First-principles data

tellurium(VI) oxide (TeO3) (space group R-3c), -1.2% biaxial strain in the (0001) plane
functional: r²SCAN
remark: doubtful: two programs disagree under PBEsol
theoretical smallest direct gap: 2.006 eV

orthorhombic perovskite potassium niobium oxide, -0.8% biaxial strain in the (010) plane
functional: PBEsol
theoretical smallest direct gap: 2.821 eV

ordered K0.5Li0.5F (space group R-3m)
functional: HSE06
theoretical smallest direct gap: 7.331 eV

stannite copper magnesium tin sulfide
functional: r²SCAN
theoretical smallest direct gap: 0.619 eV
experiment: band gap = 1.6 eV

Sc3In3GaN7 (space group R3m)
functional: r²SCAN0
theoretical smallest direct gap: 3.552 eV

Mg2In3AlO8 (space group R-3m)
functional: PBE0
theoretical smallest direct gap: 4.488 eV

InSiTe2S (space group C2), at 1 GPa
functional: r²SCAN+D3(BJ)-ATM
theoretical smallest direct gap: 1.155 eV

AgP3O6 (space group P2/m)
functional: r²SCAN
theoretical smallest direct gap: 1.871 eV

zinc blende cadmium(II) selenide (space group F-43m), -1% biaxial strain in the (110) plane
functional: PBEsol
theoretical smallest direct gap: 0.456 eV
experiment: unstrained CdSe (zincblende, F-43m): band gap = 1.7 eV (300 K)

NaScO2 (space group I41/amd)
functional: HSE06
theoretical smallest direct gap: 5.294 eV

NaGeP (space group R3m)
functional: PBE0
theoretical smallest direct gap: 2.925 eV

BaSrMgMoO6 (space group F-43m), at 20 GPa
functional: AM05
theoretical smallest direct gap: 2.333 eV

SnSiO4 (space group Cmmm)
functional: vdW-DF2
theoretical smallest direct gap: 2.223 eV

C (space group Fd-3m)
functional: DD-r²SCANH
theoretical smallest direct gap: 7.165 eV
experiment: smallest direct gap = 7.2 eV (diamond, 298 K)

In3Ga2As2P3 (space group R3m)
functional: TASK
theoretical smallest direct gap: 0.957 eV

Zn2SnGeP4 (space group I-4)
functional: GW (G₀W₀@HSE06)
theoretical smallest direct gap: 2.194 eV

Ca5SSe4 (space group Immm)
functional: LDA
theoretical smallest direct gap: 2.193 eV

LaSeO3F (space group P-1)
functional: mBEEF
theoretical smallest direct gap: 4.798 eV

MgCd4SSe4 (space group R3m)
functional: PBEsol
theoretical smallest direct gap: 0.766 eV

dicalcium stannate (Ca2SnO4) (space group Pnma)
functional: evGW0@PBEsol
theoretical smallest direct gap: 4.600 eV
experiment: Ca2SnO4 (Pbam): band gap = 5.05 eV

RbLiS (space group P-6m2)
functional: revPBE0
theoretical smallest direct gap: 4.383 eV

Bi3AlTe6 (space group R3m)
functional: HSE06+D3(BJ)
theoretical smallest direct gap: 1.072 eV

Ca2SnSiAs4 (space group I-4)
functional: HISS
theoretical smallest direct gap: 2.216 eV
hole mass (harmonic mean over directions): 0.349 m_e

Al2NP (space group P-4m2)
functional: HSE06
theoretical smallest direct gap: 2.593 eV
hole mass (harmonic mean over directions): 0.471 m_e
shear modulus (Hill average): 69.79 GPa
Young's modulus (Hill average): 178.3 GPa
elastic constant C11: 249.4 GPa
elastic constant C12: 74.23 GPa

Sc2Te2Se (space group Cc), +1.5% shear strain between [010] and [001]
functional: optB88-vdW
theoretical smallest direct gap: 0.566 eV

In4AlP3Sb2 (space group Imm2), on the lattice of In4AlAs3Sb2
functional: HISS
theoretical smallest direct gap: 0.799 eV

MgLa2SiO6 (space group I4/m)
functional: r²SCAN+D3(BJ)-ATM
theoretical smallest direct gap: 4.146 eV

Ba2ZrHfO6 (space group Fm-3m)
functional: LDA
theoretical smallest direct gap: 3.184 eV

HfZrTiS6 (space group Cm), +2.4% uniaxial strain along [010], other dimensions held
functional: r²SCAN+rVV10
theoretical smallest direct gap: 0.761 eV

tellurium (Te) (space group P3121), -0.5% uniaxial strain along [0001]
functional: GW (G₀W₀@r²SCAN)
theoretical smallest direct gap: 1.157 eV
experiment: unstrained Te (hexagonal, P3121): band gap = 0.34 eV

Kr (space group P63/mmc), at 2 GPa
functional: HSE06+D3
theoretical smallest direct gap: 8.850 eV
experiment: Kr (solid, Fm-3m) at ambient pressure: band gap = 11.62 eV (4.2 K, exciton absorption series limit)

CaMg5P4 (space group P-3m1)
functional: HSEsol
theoretical smallest direct gap: 2.734 eV